{"compound": "Pb3Zr5Si", "space_group": "P6_3/mcm", "method": "DFT-r2SCAN", "remark": "metallic, and in good metals electrons carry most of the heat", "electron thermal conductivity ke at 300 K (WF law) [W m-1 K-1]": 12, "Pugh's ductility index (B/G)": 1.53, "longitudinal sound velocity [km s⁻¹]": 4.69, "shear-wave speed cs [km s⁻¹]": 2.78, "vm [km s⁻¹]": 3.07, "TD [K]": 327, "minimum lattice contribution to the thermal conductivity [W m-1 K-1]": 0.73}
{"compound": "PaAs", "space_group": "Fm-3m", "method": "DFT-r2SCAN", "remark": "metallic, and in good metals electrons carry most of the heat", "Wiedemann-Franz electronic thermal conductivity κel at 300 K in PBEsol with spin-orbit coupling [W m-1 K-1]": 53, "Pugh's ductility index (B/G)": 1.93, "longitudinal sound velocity [km s⁻¹]": 4.45, "shear-wave speed cs [km s⁻¹]": 2.46, "vm [km s⁻¹]": 2.74, "TD [K]": 283, "minimum lattice contribution to the thermal conductivity [W m-1 K-1]": 0.62}
{"compound": "Li4Sm3Ge4", "space_group": "Immm", "method": "DFT-r2SCAN", "remark": "metallic, and in good metals electrons carry most of the heat", "electron thermal conductivity ke at 300 K (WF law) [W m-1 K-1]": 18, "Pugh's ductility index (B/G)": 1.26, "longitudinal sound velocity [km s⁻¹]": 4.69, "shear-wave speed cs [km s⁻¹]": 2.92, "vm [km s⁻¹]": 3.21, "TD [K]": 355, "minimum lattice contribution to the thermal conductivity [W m-1 K-1]": 0.81}
{"compound": "Ti2GaGe3", "space_group": "Amm2", "method": "DFT-r2SCAN", "remark": "metallic, and in good metals electrons carry most of the heat", "electron thermal conductivity ke at 300 K (WF law) [W m-1 K-1]": 33, "Pugh's ductility index (B/G)": 1.38, "longitudinal sound velocity [km s⁻¹]": 5.92, "shear-wave speed cs [km s⁻¹]": 3.60, "vm [km s⁻¹]": 3.97, "TD [K]": 471, "minimum lattice contribution to the thermal conductivity [W m-1 K-1]": 1.2}
{"compound": "AlTi4C3", "space_group": "P6_3/mmc", "method": "DFT-r2SCAN", "remark": "metallic, and in good metals electrons carry most of the heat", "electronic contribution to the thermal conductivity (WF law, PBEsol, 300 K) [W m-1 K-1]": 44, "Pugh's ductility index (B/G)": 1.23, "longitudinal sound velocity [km s⁻¹]": 9.34, "shear-wave speed cs [km s⁻¹]": 5.84, "vm [km s⁻¹]": 6.43, "TD [K]": 835, "minimum lattice contribution to the thermal conductivity [W m-1 K-1]": 2.2}
{"compound": "Ti8C4Bi", "space_group": "C2/m", "method": "DFT-r2SCAN", "remark": "metallic, and in good metals electrons carry most of the heat", "electron thermal conductivity ke at 300 K (WF law) [W m-1 K-1]": 14, "Pugh's ductility index (B/G)": 1.93, "longitudinal sound velocity [km s⁻¹]": 6.59, "shear-wave speed cs [km s⁻¹]": 3.65, "vm [km s⁻¹]": 4.06, "TD [K]": 503, "minimum lattice contribution to the thermal conductivity [W m-1 K-1]": 1.3}
{"compound": "L21 SnCuRh2", "method": "DFT-r2SCAN", "remark": "metallic, and in good metals electrons carry most of the heat", "electron thermal conductivity ke at 300 K (WF law) [W m-1 K-1]": 150, "Pugh's ductility index (B/G)": 2.77, "longitudinal sound velocity [km s⁻¹]": 5.18, "shear-wave speed cs [km s⁻¹]": 2.56, "vm [km s⁻¹]": 2.87, "TD [K]": 350, "minimum lattice contribution to the thermal conductivity [W m-1 K-1]": 0.96}
{"compound": "CrB-type SrGe", "space_group": "Cmcm", "method": "DFT-r2SCAN", "remark": "metallic, and in good metals electrons carry most of the heat", "electron thermal conductivity ke at 300 K (WF law) [W m-1 K-1]": 20, "Pugh's ductility index (B/G)": 1.37, "longitudinal sound velocity [km s⁻¹]": 4.25, "shear-wave speed cs [km s⁻¹]": 2.59, "vm [km s⁻¹]": 2.86, "TD [K]": 277, "minimum lattice contribution to the thermal conductivity [W m-1 K-1]": 0.56}
{"compound": "SrAu4In", "space_group": "F-43m", "method": "DFT-r2SCAN", "remark": "metallic, and in good metals electrons carry most of the heat", "electronic contribution to the thermal conductivity (WF law, PBEsol, 300 K) [W m-1 K-1]": 12, "Pugh's ductility index (B/G)": 6.11, "longitudinal sound velocity [km s⁻¹]": 2.91, "shear-wave speed cs [km s⁻¹]": 1.07, "vm [km s⁻¹]": 1.21, "TD [K]": 130, "minimum lattice contribution to the thermal conductivity [W m-1 K-1]": 0.37}
{"compound": "Ga3Cu2Y3", "space_group": "Cmcm", "method": "DFT-r2SCAN", "remark": "metallic, and in good metals electrons carry most of the heat", "electron thermal conductivity ke at 300 K (WF law) [W m-1 K-1]": 14, "Pugh's ductility index (B/G)": 1.69, "longitudinal sound velocity [km s⁻¹]": 4.87, "shear-wave speed cs [km s⁻¹]": 2.80, "vm [km s⁻¹]": 3.11, "TD [K]": 341, "minimum lattice contribution to the thermal conductivity [W m-1 K-1]": 0.79}
{"compound": "CaAg3Ga2", "space_group": "Cmmm", "method": "DFT-r2SCAN", "remark": "metallic, and in good metals electrons carry most of the heat", "electron thermal conductivity ke at 300 K (WF law) [W m-1 K-1]": 42, "Pugh's ductility index (B/G)": 2.29, "longitudinal sound velocity [km s⁻¹]": 4.10, "shear-wave speed cs [km s⁻¹]": 2.15, "vm [km s⁻¹]": 2.41, "TD [K]": 266, "minimum lattice contribution to the thermal conductivity [W m-1 K-1]": 0.65}
{"compound": "ordered Mg0.5Zn0.5Zr2", "space_group": "P4/mmm", "method": "DFT-r2SCAN", "remark": "metallic, and in good metals electrons carry most of the heat", "electron thermal conductivity ke at 300 K (WF law) [W m-1 K-1]": 11, "Pugh's ductility index (B/G)": 2.21, "longitudinal sound velocity [km s⁻¹]": 4.68, "shear-wave speed cs [km s⁻¹]": 2.49, "vm [km s⁻¹]": 2.78, "TD [K]": 296, "minimum lattice contribution to the thermal conductivity [W m-1 K-1]": 0.69}
{"compound": "SnIrHo", "space_group": "P-62m", "method": "DFT-r2SCAN", "remark": "metallic, and in good metals electrons carry most of the heat", "electron thermal conductivity ke at 300 K (WF law) [W m-1 K-1]": 13, "Pugh's ductility index (B/G)": 2.85, "longitudinal sound velocity [km s⁻¹]": 3.92, "shear-wave speed cs [km s⁻¹]": 1.92, "vm [km s⁻¹]": 2.15, "TD [K]": 233, "minimum lattice contribution to the thermal conductivity [W m-1 K-1]": 0.57}
{"compound": "TaBa2O4", "space_group": "I4/mmm", "method": "DFT-r2SCAN", "remark": "metallic, and in good metals electrons carry most of the heat", "electron thermal conductivity ke at 300 K (WF law) [W m-1 K-1]": 21, "Pugh's ductility index (B/G)": 2.19, "longitudinal sound velocity [km s⁻¹]": 5.10, "shear-wave speed cs [km s⁻¹]": 2.72, "vm [km s⁻¹]": 3.04, "TD [K]": 359, "minimum lattice contribution to the thermal conductivity [W m-1 K-1]": 0.92}
{"compound": "Al3Pd2Ti", "space_group": "P4/mmm", "method": "DFT-r2SCAN", "remark": "metallic, and in good metals electrons carry most of the heat", "electron thermal conductivity ke at 300 K (WF law) [W m-1 K-1]": 41, "Pugh's ductility index (B/G)": 2.29, "longitudinal sound velocity [km s⁻¹]": 6.08, "shear-wave speed cs [km s⁻¹]": 3.19, "vm [km s⁻¹]": 3.57, "TD [K]": 433, "minimum lattice contribution to the thermal conductivity [W m-1 K-1]": 1.1}
{"compound": "DyNiSn", "space_group": "Pnma", "method": "DFT-r2SCAN", "remark": "metallic, and in good metals electrons carry most of the heat", "electron thermal conductivity ke at 300 K (WF law) [W m-1 K-1]": 19, "Pugh's ductility index (B/G)": 2.12, "longitudinal sound velocity [km s⁻¹]": 4.14, "shear-wave speed cs [km s⁻¹]": 2.23, "vm [km s⁻¹]": 2.49, "TD [K]": 272, "minimum lattice contribution to the thermal conductivity [W m-1 K-1]": 0.65}